First-principles data

F on O's site in a stack of monoclinic HfO2(010) between W(110) electrodes with 5.6 more O per nm², 9.9 Å from the electrode's outer plane at interface 1, in the monoclinic HfO2, at a site bonded to 3 Hf, 9.4×10¹³ per cm²
functional: HSE06
remark: one site in one model; not checked against measurements
formation energy with E_F at the electrode Fermi level, relative to F₂ and O₂ molecules: 0.41 eV

H interstitial in a stack of monoclinic ZrO₂(010) between two TiN(001) electrodes with 5.5 more O per nm², interface 1, 10.9 Å between the defect and the outermost electrode plane, in m-phase ZrO₂, 9.2·10¹³ cm⁻²
functional: HSE06
remark: one site in one model; only one void was searched; not checked against measurements
E_f at the electrode's E_F (H₂ molecule reference): 0.90 eV